First-principles data

[BEEF-vdW] MgHfZn (P4/nmm), (1 0 0) slab, 4.8 Å slab: WF = 3.7 eV
[r2SCAN meta-GGA] Fe4Co3PtNi2 (Amm2), neutral V_Pt defect, supercell of 50 atoms: DOS within ~0.4 eV of E_F = 0.762 states/eV per atom, spin polarization near the Fermi level = -64.68 %, net spin magnetic moment per cell = 90.76 Bohr magnetons, maximum local spin moment = 2.994 Bohr magnetons
[MACE-MPA-0 (machine-learned potential)] Y2TaNbN4O2 (Pm): Hill shear modulus = 46.47 GPa, modulus of elasticity (Hill average) = 123.0 GPa, frequency of the highest optical mode at Γ in the computed cell = 703.3 cm^-1, formation energy referenced to the Pmc21 phases of YNbN2O and YTaN2O = 2.068 meV per atom, ν_H = 0.323, polycrystalline longitudinal elastic wave velocity v_l = 5.156 km/s
[r2SCAN meta-GGA] TiCuAl2 (P4/mmm) (remark: doubtful: the average over energy may be far from the value at the Fermi level itself, and can even change the other way): DOS within ~0.4 eV of E_F = 0.438 states/eV per atom